DFT results

Compound; Case; Theory; Remark; Result
amorphous Ga2O3; "O atom (neighbours Ga at 1.87 Å (which has 4 O), Ga at 1.91 Å (4 O), Ga at 1.94 Å (4 O); 2.06 Å from the defect) at an O vacancy (charge +2; the missing O was bonded to 3 Ga; nearest metals Ga at 1.9 Å, Ga at 2.0 Å, Ga at 2.1 Å, Ga at 2.7 Å and Ga at 2.9 Å), spectral broadening 1 eV, measured ZnO peak used as the energy calibration standard"; r²SCAN with half a core hole; "not checked against measurements; a learned potential made the glass"; "peak cross-section of the O K-edge absorption (1st of 3 peaks) 1.21 Mb; peak cross-section of the O K-edge absorption (2nd of 3 peaks) 1.00 Mb; peak cross-section of the O K-edge absorption (3rd of 3 peaks) 0.46 Mb"
amorphous In-Ga-Zn oxide (In:Ga:Zn = 1:2:1); O atom (neighbours Ga at 1.85 Å (which has 4 O), Ga at 1.89 Å (4 O), Ga at 1.91 Å (5 O)), defect-free, quenched sample 1, 1 eV broadening, energy scale calibrated to ZnO's measured peak; r²SCAN with half a core hole; "not checked against measurements; a learned potential made the glass"; peak cross-section of the O K-edge absorption (the only peak) 1.45 Mb
amorphous InGaZnO4 of low density (5.53 g/cm³); O atom (neighbours Ga at 1.87 Å (which has 5 O), Zn at 1.92 Å (5 O), Ga at 1.93 Å (5 O)), defect-free, quenched sample 2, 1 eV broadening, energy scale calibrated to ZnO's measured peak; r²SCAN with half a core hole; "not checked against measurements; a learned potential made the glass"; "peak cross-section of the O K-edge absorption (1st of 3 peaks) 0.91 Mb; peak cross-section of the O K-edge absorption (2nd of 3 peaks) 1.19 Mb; peak cross-section of the O K-edge absorption (3rd of 3 peaks) 0.43 Mb"
a-In–Ga–Zn–O with cation ratio In:Ga:Zn = 3:1:2; "O atom (of a hydroxyl; neighbours In at 2.21 Å (which has 6 O), In at 2.21 Å (5 O), In at 2.21 Å (6 O); H at 0.999 Å; 1.0 Å from the defect) at interstitial H (charge +1; as a hydroxyl; nearest metals Ga at 2.4 Å, In at 2.6 Å, In at 2.6 Å, Zn at 2.7 Å and In at 2.8 Å), spectral broadening 1 eV, measured ZnO peak used as the energy calibration standard"; LAK with a full core hole on r²SCAN geometries; "not checked against measurements; a learned potential made the glass"; "peak cross-section of the O K-edge absorption (1st of 2 peaks) 0.69 Mb; peak cross-section of the O K-edge absorption (2nd of 2 peaks) 1.63 Mb"
amorphous In-Zn oxide (In:Zn = 1:3); "O atom (neighbours Zn at 1.95 Å (which has 4 O), Zn at 2.00 Å (4 O), Zn at 2.02 Å (4 O), Zn at 2.12 Å (3 O); 3.7 Å from the defect) at an O vacancy (charge 0; the missing O was bonded to 2 In and 2 Zn; nearest metals In at 1.4 Å, Zn at 2.1 Å, In at 2.7 Å, Zn at 3.2 Å and Zn at 3.3 Å), 1 eV broadening, energy scale calibrated to ZnO's measured peak"; LAK with a full core hole on r²SCAN geometries; "not checked against measurements; a learned potential made the glass; includes a lasting rearrangement of the glass"; "peak cross-section of the O K-edge absorption (1st of 2 peaks) 1.00 Mb; peak cross-section of the O K-edge absorption (2nd of 2 peaks) 0.35 Mb"
a-In–Ga–Zn–O with cation ratio In:Ga:Zn = 2:1:2; "O atom (neighbours Ga at 1.83 Å (which has 4 O), Ga at 1.86 Å (3 O), Zn at 1.93 Å (4 O); 2.71 Å from the defect) at an O vacancy (charge 0; the missing O was bonded to 3 In and 1 Ga; nearest metals Ga at 1.8 Å, In at 2.0 Å, In at 2.4 Å, In at 2.5 Å and Ga at 3.5 Å), spectral broadening 1 eV, measured ZnO peak used as the energy calibration standard"; r²SCAN with half a core hole; "not checked against measurements; a learned potential made the glass"; "peak cross-section of the O K-edge absorption (1st of 5 peaks) 0.97 Mb; peak cross-section of the O K-edge absorption (2nd of 5 peaks) 0.98 Mb; peak cross-section of the O K-edge absorption (3rd of 5 peaks) 0.79 Mb; peak cross-section of the O K-edge absorption (4th of 5 peaks) 0.66 Mb; peak cross-section of the O K-edge absorption (5th of 5 peaks) 0.52 Mb"
a-In–Ga–Zn–O with cation ratio In:Ga:Zn = 1:3:6; O atom (neighbours Ga at 1.85 Å (which has 4 O), Zn at 1.93 Å (4 O), Zn at 1.99 Å (4 O), Zn at 2.13 Å (4 O)), defect-free, melt-quenched sample 4, broadened by 1 eV, energy scale aligned to the experimental peak of ZnO; r²SCAN with half a core hole; "not checked against measurements; a learned potential made the glass"; "peak cross-section of the O K-edge absorption (1st of 2 peaks) 1.14 Mb; peak cross-section of the O K-edge absorption (2nd of 2 peaks) 1.45 Mb"
a-In–Ga–Zn–O with cation ratio In:Ga:Zn = 3:1:1; "O atom (neighbours Ga at 1.85 Å (which has 4 O), In at 2.15 Å (6 O), In at 2.18 Å (6 O); 3.21 Å from the defect) at an O vacancy (charge 0; the missing O was bonded to 2 In and 1 Ga; nearest metals Ga at 1.6 Å, In at 1.9 Å, In at 2.6 Å, In at 3.5 Å and In at 3.7 Å), spectral broadening 1 eV, measured ZnO peak used as the energy calibration standard"; LAK with a full core hole on r²SCAN geometries; "not checked against measurements; a learned potential made the glass; it may ionize in a larger cell"; "peak cross-section of the O K-edge absorption (1st of 3 peaks) 1.28 Mb; peak cross-section of the O K-edge absorption (2nd of 3 peaks) 0.64 Mb; peak cross-section of the O K-edge absorption (3rd of 3 peaks) 0.61 Mb"
a-In–Ga–Zn–O with cation ratio In:Ga:Zn = 10:1:1; O atom (neighbours Zn at 1.93 Å (which has 4 O), In at 2.01 Å (4 O), In at 2.08 Å (6 O)), defect-free, melt-quenched sample 4, broadened by 1 eV, energy scale aligned to the experimental peak of ZnO; LAK with a full core hole on r²SCAN geometries; "not checked against measurements; a learned potential made the glass"; "peak cross-section of the O K-edge absorption (1st of 3 peaks) 0.93 Mb; peak cross-section of the O K-edge absorption (2nd of 3 peaks) 0.59 Mb; peak cross-section of the O K-edge absorption (3rd of 3 peaks) 0.40 Mb"
amorphous In-Zn oxide (In:Zn = 1:1); mean spectrum of 8 random O atoms, defect-free, quenched sample 4, 1 eV broadening, energy scale calibrated to ZnO's measured peak; r²SCAN with a full core hole; "not checked against measurements; a learned potential made the glass"; "peak cross-section of the O K-edge absorption (1st of 2 peaks) 0.88 Mb; peak cross-section of the O K-edge absorption (2nd of 2 peaks) 0.81 Mb"
a-In–Ga–Zn–O with cation ratio In:Ga:Zn = 4:1:1; "O atom (neighbours In at 2.10 Å (which has 6 O), In at 2.11 Å (5 O), Zn at 2.14 Å (4 O), In at 2.18 Å (4 O); 2.7 Å from the defect) at an O vacancy (charge 0; the missing O was bonded to 3 In and 1 Zn; nearest metals Zn at 1.9 Å, In at 2.0 Å, In at 2.1 Å, In at 2.3 Å and In at 3.7 Å), spectral broadening 1 eV, measured ZnO peak used as the energy calibration standard"; r²SCAN with a full core hole; "not checked against measurements; a learned potential made the glass; it may ionize in a larger cell"; "peak cross-section of the O K-edge absorption (1st of 4 peaks) 0.78 Mb; peak cross-section of the O K-edge absorption (2nd of 4 peaks) 0.69 Mb; peak cross-section of the O K-edge absorption (3rd of 4 peaks) 0.61 Mb; peak cross-section of the O K-edge absorption (4th of 4 peaks) 0.48 Mb"
a-In–Ga–Zn–O with cation ratio In:Ga:Zn = 4:2:3; O atom (neighbours Ga at 2.03 Å (which has 5 O), In at 2.07 Å (5 O), In at 2.16 Å (5 O)), defect-free, melt-quenched sample 2, broadened by 1 eV, energy scale aligned to the experimental peak of ZnO; LAK with a full core hole on r²SCAN geometries; "not checked against measurements; a learned potential made the glass"; "peak cross-section of the O K-edge absorption (1st of 4 peaks) 0.78 Mb; peak cross-section of the O K-edge absorption (2nd of 4 peaks) 0.66 Mb; peak cross-section of the O K-edge absorption (3rd of 4 peaks) 0.62 Mb; peak cross-section of the O K-edge absorption (4th of 4 peaks) 0.62 Mb"
a-In–Ga–Zn–O with cation ratio In:Ga:Zn = 1:1:2; O atom (neighbours Ga at 1.81 Å (which has 4 O), Zn at 1.93 Å (5 O), Zn at 2.00 Å (4 O)), defect-free, melt-quenched sample 3, broadened by 1 eV, energy scale aligned to the experimental peak of ZnO; r²SCAN with half a core hole; "not checked against measurements; a learned potential made the glass"; "peak cross-section of the O K-edge absorption (1st of 2 peaks) 1.38 Mb; peak cross-section of the O K-edge absorption (2nd of 2 peaks) 0.87 Mb"
indium gallium oxide (amorphous, 1 In per 1 Ga); mean spectrum of 8 random O atoms, defect-free, melt-quenched sample 3, broadened by 1 eV, energy scale aligned to the experimental peak of ZnO; r²SCAN with a full core hole; "not checked against measurements; a learned potential made the glass"; "peak cross-section of the O K-edge absorption (1st of 2 peaks) 1.02 Mb; peak cross-section of the O K-edge absorption (2nd of 2 peaks) 0.82 Mb"
amorphous In-Ga-Zn oxide (In:Ga:Zn = 2:1:1); "O atom (of a hydroxyl; neighbours Zn at 2.04 Å (which has 4 O), In at 2.14 Å (6 O), Ga at 2.18 Å (5 O); H at 1.022 Å; 1.02 Å from the defect) at interstitial H (charge +1; as a hydroxyl; nearest metals Zn at 2.4 Å, Ga at 2.5 Å, In at 2.6 Å, In at 2.7 Å and In at 2.7 Å), 1 eV broadening, energy scale calibrated to ZnO's measured peak"; r²SCAN with a full core hole; "not checked against measurements; a learned potential made the glass"; "peak cross-section of the O K-edge absorption (1st of 2 peaks) 0.83 Mb; peak cross-section of the O K-edge absorption (2nd of 2 peaks) 1.51 Mb"
a-In–Ga–Zn–O with cation ratio In:Ga:Zn = 1:1:4; "O atom (of a hydroxyl; neighbours Zn at 2.16 Å (which has 5 O), In at 2.20 Å (6 O), In at 2.26 Å (6 O); H at 0.977 Å; 0.98 Å from the defect) at interstitial H (charge +1; as a hydroxyl; nearest metals Zn at 2.5 Å, Zn at 2.5 Å, In at 2.6 Å, Zn at 2.7 Å and In at 2.7 Å), spectral broadening 1 eV, measured ZnO peak used as the energy calibration standard"; r²SCAN with a full core hole; "not checked against measurements; a learned potential made the glass; includes a lasting rearrangement of the glass"; "peak cross-section of the O K-edge absorption (1st of 3 peaks) 1.26 Mb; peak cross-section of the O K-edge absorption (2nd of 3 peaks) 0.87 Mb; peak cross-section of the O K-edge absorption (3rd of 3 peaks) 0.39 Mb"
a-In–Ga–Zn–O with cation ratio In:Ga:Zn = 5:1:3; O atom (neighbours Ga at 1.83 Å (which has 4 O), In at 2.03 Å (5 O), In at 2.15 Å (6 O)), defect-free, melt-quenched sample 3, broadened by 1 eV, energy scale aligned to the experimental peak of ZnO; r²SCAN with a full core hole; "not checked against measurements; a learned potential made the glass"; "peak cross-section of the O K-edge absorption (1st of 3 peaks) 0.85 Mb; peak cross-section of the O K-edge absorption (2nd of 3 peaks) 0.52 Mb; peak cross-section of the O K-edge absorption (3rd of 3 peaks) 0.39 Mb"
indium gallium oxide (amorphous, 3 In per 1 Ga); "O atom (neighbours Ga at 1.84 Å (which has 4 O), In at 2.10 Å (6 O), In at 2.17 Å (6 O); 2.51 Å from the defect) at an O vacancy (charge 0; the missing O was bonded to 1 In and 2 Ga; nearest metals Ga at 1.5 Å, In at 1.9 Å, Ga at 2.4 Å, Ga at 2.7 Å and Ga at 3.5 Å), spectral broadening 1 eV, measured ZnO peak used as the energy calibration standard"; LAK with a full core hole on r²SCAN geometries; "not checked against measurements; a learned potential made the glass"; "peak cross-section of the O K-edge absorption (1st of 5 peaks) 0.73 Mb; peak cross-section of the O K-edge absorption (2nd of 5 peaks) 0.74 Mb; peak cross-section of the O K-edge absorption (3rd of 5 peaks) 0.83 Mb; peak cross-section of the O K-edge absorption (4th of 5 peaks) 0.49 Mb; peak cross-section of the O K-edge absorption (5th of 5 peaks) 0.44 Mb"
a-In–Ga–Zn–O with cation ratio In:Ga:Zn = 5:1:6; O atom (neighbours Ga at 1.88 Å (which has 4 O), Zn at 2.00 Å (4 O), Zn at 2.01 Å (4 O), Zn at 2.18 Å (4 O)), defect-free, melt-quenched sample 1, broadened by 1 eV, energy scale aligned to the experimental peak of ZnO; r²SCAN with half a core hole; "not checked against measurements; a learned potential made the glass"; "peak cross-section of the O K-edge absorption (1st of 3 peaks) 1.20 Mb; peak cross-section of the O K-edge absorption (2nd of 3 peaks) 1.38 Mb; peak cross-section of the O K-edge absorption (3rd of 3 peaks) 0.55 Mb"
amorphous In2O3; mean spectrum of 8 random O atoms, defect-free, melt-quenched sample 3, broadened by 1 eV, energy scale aligned to the experimental peak of ZnO; r²SCAN with half a core hole; "not checked against measurements; a learned potential made the glass"; "peak cross-section of the O K-edge absorption (1st of 2 peaks) 1.05 Mb; peak cross-section of the O K-edge absorption (2nd of 2 peaks) 0.79 Mb"